{"formula": "GaSb", "sg": "I-4m2", "case": "(100) face, film 8.2 angstroms in thickness", "xc": "DFT (LDA)", "work function [eV]": 4.6, "measured": "GaSb (F-43m): work function 4 eV (single crystal, (100) face, p-type)"}
{"formula": "Y", "case": "(0001) thin film, thickness of about 11 Å, with substitution of the outermost Y by Zr", "xc": "DFT-PBE", "work function [eV]": 3.3}
{"formula": "GeSi4C", "sg": "Imm2", "case": "(010) surface, 5.5 Å film", "xc": "DFT-PBEsol", "work function [eV]": 4.8}
{"formula": "LaNiSi2", "sg": "Cmcm", "case": "(001) surface, 8.2 Å film", "xc": "WC", "work function [eV]": 3.8}
{"formula": "Ga8Se7S", "case": "neutral gallium antisite on the selenium site (site 3 of 3) in a sheet, cell size N_atoms = 32", "xc": "DFT-PBEsol", "remark": "doubtful", "work function [eV]": 5.1}
{"formula": "delafossite AgInO2", "sg": "R-3m", "case": "(10-10) face, film 3.9 angstroms in thickness", "xc": "DFT-PBE", "work function [eV]": 5.7}
{"formula": "BiSbS3", "case": "titanium-on-bismuth substitution in a sheet, 1 out of 4", "xc": "DFT (LDA)", "remark": "doubtful", "work function [eV]": 4.9}
{"formula": "TiSi", "case": "(100) film, about 7 Å thick, with Zr for the outermost Ti", "xc": "DFT-r2SCAN", "work function [eV]": 3.5}
{"formula": "FeGa", "sg": "Pm-3m", "case": "(110) surface, 6.1 Å film", "xc": "DFT (LDA)", "work function [eV]": 4.9}
{"formula": "TiTaCN", "sg": "R3m", "case": "(11-20) face, film 9.2 angstroms in thickness", "xc": "DFT-r2SCAN", "work function [eV]": 3.5}
{"formula": "Y2Pd2Pb", "sg": "P4/mbm", "case": "(100) face, film 11.6 angstroms in thickness", "xc": "DFT-PBEsol", "work function [eV]": 3.1}
{"formula": "ZrTaC2", "sg": "R-3m", "case": "(11-20) surface, 4.8 Å film", "xc": "DFT-PBE", "work function [eV]": 3.8}
{"formula": "NiGaS2Cl2", "case": "isolated sheet", "xc": "DFT-PBEsol", "remark": "doubtful", "work function [eV]": 5.6}
{"formula": "Mn3Ir", "sg": "P63/mmc", "case": "(0001) face, film 8.1 angstroms in thickness", "xc": "PBE+rVV10L", "remark": "doubtful", "work function [eV]": 5.1}
{"formula": "CoAs", "sg": "Pnma", "case": "(010) surface, 7.0 Å film", "xc": "DFT-PBE", "work function [eV]": 4.9}
{"formula": "TiNiGe2", "sg": "Pmn21", "case": "(100) face, film 7.7 angstroms in thickness", "xc": "DFT-PBEsol", "work function [eV]": 4.4}